DFT results

When CHCC adsorbed on Rh(100) is calculated with rev-vdW-DF2, the minimum bond length from adsorbed-species carbon to surface rhodium is 2.05 Å, the maximum C–C bond distance in the adsorbate is 1.43 Å and the C–H bond length in the adsorbate is 1.10 Å.